Compound	Symmetry	System	Theory	Remark	Result
rhombohedral Li₃NbTeS₃	R3m	-	PET-OMAD-S (machine-learned potential)	-	volume per atom 28.4 Å³/atom
monoclinic In₄Al₃GaN₈	Pm	-	DFT-PBE	-	electron effective mass 0.13 m₀
tetragonal In₅P₃Sb₂(100) surface	I4̄m2	8.7 Å film	r²SCANh	-	ionization potential 5.11 eV
PdNiGe₂	-	(100)-oriented film, about 9 Å thick (on the ordered crystal's own axes), with Pt for the outermost Ni	DFT-r2SCAN	-	density of states within about 0.2 eV of the Fermi energy 0.408 states/eV per atom
Cs2HgF4	I4/mmm	O substituting for F (next to 1 Hg), under -1.5% of biaxial strain in the (001) plane (on the ordered crystal's own axes), 1 in 20	SevenNet-0 (machine-learned potential)	doubtful: it relaxed to a cell whose proportions differ from the given one's by over 8%	energy of substitution 3.19 eV
orthorhombic In₂PBr	Pmn2₁	ultrathin sheet, 2 layers	PBE+D3(BJ)	-	mean nearest-neighbour distance 2.664 Å; height difference Δz between the highest and lowest atoms 20.59 Å; average layer spacing d_avg 11.10 Å
Hf3ZrO8	P-42m	Sc substituting for Hf (site 2 of 2), 1 in 6	DFT (LDA)	doubtful	total spin moment per cell 0.000 μ_B; maximum local spin moment 0.000 μ_B
triclinic Ti₂TaVO₈	P1	-	r²SCAN+D3(BJ)-ATM	doubtful: it includes the strain energy of another functional's geometry	formation energy -3.13 eV/atom